First-principles data

## ZnCdMg2Se4(100) slab in I-42m, 8.9 Å thick layer
HISS results
calculated Eg (direct): 1.506 eV

## Ba3SrIr4 in Pm
PET-OMat-S (machine-learned potential) results
transverse elastic wave velocity in the polycrystal: 1.426 km/s
Debye temperature (elastic): 152.5 K